Simulation summary

an O vacancy near the interface of amorphous SiO2 on amorphous InGaZnO4, 3.1 Å into the amorphous InGaZnO4 from interface 2 | HSE06 (remark: one site in one model; a metastable level; the glass itself may hold the carrier; this method missed its lab check) | trap energy ET − EV for the +1/0 transition, with respect to the a-InGaZnO4 valence band 2.26 eV
In on Al's site near the interface of amorphous Al2O3 on amorphous InGaZnO4, 0.2 Å into the amorphous InGaZnO4 from interface 1, at a site bonded to 5 O | r²SCAN (remark: one site in one model; a metastable level in HSE06; the same calculation in HSE06 missed its lab check) | trap energy ET − EV for the +2/+1 transition, with respect to the a-InGaZnO4 valence band 0.44 eV | trap energy ET − EV for the +1/0 transition, with respect to the a-InGaZnO4 valence band 0.13 eV